DFT results

Crystal, Space group, Case, Method, Remark, Result
BaMg2P2, P-3m1, La substitutional on Ba, r²SCAN+rVV10 with HSE06 band edges, -, trap level Et − Ev (1+/0) 1.76 eV; trap depth Ec − Et (1+/0) 0.03 eV
AcCl3, P63/m, Hf on Ac's site, HSE06, further charges may be stable, trap level Et − Ev (1+/0) 3.90 eV; trap depth Ec − Et (1+/0) 2.47 eV; trap level Et − Ev (0/1-) 5.41 eV; trap depth Ec − Et (0/1-) 0.96 eV; trap level Et − Ev (1-/2-) 6.14 eV; trap depth Ec − Et (1-/2-) 0.23 eV
VOF3, P21/c, "F vacancy, site 4e at 0.41 0.61 0.81", r²SCAN+rVV10 with HSE06 band edges, further charges may be stable, trap level Et − Ev (1+/0) 3.24 eV; trap depth Ec − Et (1+/0) 2.16 eV; trap level Et − Ev (0/1-) 5.26 eV; trap depth Ec − Et (0/1-) 0.14 eV
diamond cubic Si, Fd-3m, Ga on Si's site next to interstitial Fe, r2SCAN, at or just beyond a band edge in HSE06, trap level Et − Ev (0/1-) 0.62 eV